- AlIrNbLi [P4̄3m]: optPBE-vdW average volume per atom 14.7 Å3/atom